Computed values

Zr2Ni in I4/mcm, #140 (at 6 GPa) was studied in DFT-r2SCAN, where its D(E) averaged from about 0.2 eV below to about 0.2 eV above EF equals 0.870 states/eV per atom.

LaScBr4Cl2 in Pm, #6 (+1.5% uniaxial strain along [001]) was studied in DFT-PBEsol (remark: doubtful: it relaxed to a cell whose proportions differ from the given one's by over 8%), where its harmonic average of the effective mass of holes over crystal directions equals 1.738 m_0, its strain energy Es equals 0.177 meV/atom and its σ (uniaxial, tension positive) equals 0.124 GPa.

SrAg2 in Imma, #74 was studied in DFT-PBE, where its D(E) averaged from about 0.2 eV below to about 0.2 eV above EF equals 0.366 states/eV per atom.

Within DFT-PBEsol, HgZn4S4Se in R3m, #160 is found to have a density ρ of 5.286 g/cc, a ⟨dNN⟩ of 2.352 Å, an a-axis lattice constant of 3.890 Å, a c-axis length of 48.14 Å and an average nearest-neighbor distance at the 4-coordinate Hg site of 2.506 Å.

In2GaAl2Sb5 in Cm, #8 (-3% biaxial strain in the (001) plane) was studied in optB88-vdW, where its calculated band gap equals 0.3 eV.

Within GFN1-xTB (tight binding), ZrTi3O8 in C222 (+0.5% uniaxial strain along [010]) (remark: doubtful) is found to have a harmonic average of the effective mass of holes over crystal directions of 3.623 m_0.

Within DFT (LDA), AlB3P4 in Imm2 is found to have a calculated direct gap Eg,dir of 0.838 eV.

Within DFT-PBEsol, ordered Ta0.5Nb0.5Al3 in C2/m, #12 (+2.4% biaxial strain in the (001) plane) is found to have a D(E) averaged from about 0.4 eV below to about 0.4 eV above EF of 0.188 states/eV per atom, a strain energy Es of 15.09 meV/atom and a ⟨σ∥⟩ (tension positive) of 6.330 GPa.